Calculations on the zinc-oxygen pair (Zn$_{Si}$–O$_{i}$) in silicon (charge 0, atom: O with 2 Si at 1.73 Å and 1 Zn at 2.05 Å, part of the defect) with HSE06 ΔSCF on r2SCAN geometries (remark: such values missed their lab check; one k-point can split like atoms by about 0.3 eV) yield an O 1s core-level binding energy shift relative to interstitial O in charge state 0 of 0.74 eV.

Calculations on the recoil ejection of MoO6S from the surface of monolayer of MoS2, then modified (added O: 5.7 per nm²) (kick along the outward normal to the group MoO6S as a whole, which has 1 Mo-O bond to the surface and whose Mo lies 2.66 Å below the highest atom, 1.40 nm² cell at 0 K) with r2SCAN molecular dynamics (remark: not checked against measurements; may be off, as the trajectory didn't conserve energy well) yield an est. post-escape outward K.E. of MoO$_6$S (recoil energy 2.389 eV) of 0.07 eV.

Calculations on an O atom (of a hydroxyl; neighbours Ga at 1.85 Å (which has 4 O), In at 2.40 Å (5 O), In at 2.46 Å (5 O); H at 1.009 Å; 1.01 Å from the defect) at interstitial H (charge -1; as a hydroxyl; nearest metals Ga at 2.4 Å, Zn at 2.5 Å, In at 2.5 Å, Zn at 3.0 Å and In at 3.0 Å) in amorphous InGaZnO4 of low density (4.75 g/cm³) with HSE06 on r2SCAN geometries (remark: such values missed their lab check; a learned potential made the glass; it may ionize in a larger cell; metals trap two of the electrons, and in HSE06 such forms are almost never as stable as charge +1) yield an electric quadrupole coupling constant C_Q of the O-17 nucleus of 5.53 MHz and an asymmetry η$_Q$ of the quadrupole coupling tensor of 0.67.

Calculations on an ordered monolayer of the sulfonic acid C6H6O3S (R-SO3H → RSO3* + ½ H2, R = phenyl) on bare (110)-oriented tungsten surface (4.04 molecules per nm², 2 per cell) with optB88-vdW on rev-vdW-DF2 geometries (remark: not checked against measurements; noisy by about 0.05 eV) yield a bare-surface work function Φ$_0$ of 5.07 eV.

With PBE0-D3(BJ)//ωB97X-D3(BJ), we obtain for dissociative electron attachment to gas-phase GaCl$_2$(OCH$_2$CF$_3$) yielding Cl⁻ and GaCl(OCH$_2$CF$_3$) (remark: not checked against measurements) an E$_{th}$ (thermochemical, 0 K) of 0.61 eV.

With HSEsol, we obtain for an antimony-for-gallium substitution (SbGa) in gallium nitride (in its lowest form at each charge) (remark: not checked against measurements) a (+2/+1) CTL above the VBM of 2.57 eV, a ∂(ε(+2/+1) − E$_{VBM}$)/∂P of 16 meV/GPa and a pressure coefficient of the (+2/+1) transition level relative to the conduction band, as depth below the CBM of 21 meV/GPa.

Calculations on sodium at an interstitial site (Na$_{i}$) in carbon (space group Fd$\bar{3}$m, #227) (charge +1, no free-carrier scattering, 1e20 defects/cm³) with HSE06 (partly with r2SCAN force constants) + T-matrix and Boltzmann transport (remark: the same calculation in r2SCAN missed its lab check on dopants that give free carriers; from a small supercell, whose images affect the defect strongly) yield a LTC at 300 K with a 20 nm boundary MFP of 56.6 W/(m K), a LTC at 300 K with a 100 nm boundary MFP of 134 W/(m K) and a LTC at 300 K with a 1000 nm boundary MFP of 265 W/(m K).

With r2SCAN + Boltzmann transport with a constant mean free path, we obtain for ZrBe$_2$ (space group P6/mmm, #191) (r2SCAN structure) (remark: this method missed its lab check; the lattice has imaginary phonons at 295 K in one or more functionals) an ordinary Hall effect (OHE) coefficient in a weak a-axis magnetic field at 295 K (negative for electrons) of 0.485 ×10⁻¹⁰ m³/C, an ordinary part of the weak-field Hall coefficient at 295 K for H//c (R$_H$ < 0 if electron-like) of 3.35 ×10⁻¹⁰ m³/C and a low-field ordinary Hall constant at 295 K, averaged over field directions (positive if hole-like) of 1.44 ×10⁻¹⁰ m³/C.